DFT results

DFT-PBEsol predicts that the (10-10) surface of Y3PBi2 in P-3m1 (7.3 Å film) has an E$_{vac}$ − E$_F$ of 3.19 eV.